Simulation summary

r2SCAN run on Cu3Au-type Ni3In, Pd replacing Ni, site fraction 1/24 finished: density of electronic states g(E) within roughly 0.4 eV on either side of the Fermi level = 0.746 states/eV per atom, spin polarization near EF = -51.20 %, total spin magnetic moment of the cell = 7.045 μ_B, largest atomic spin magnetic moment = 0.381 μ_B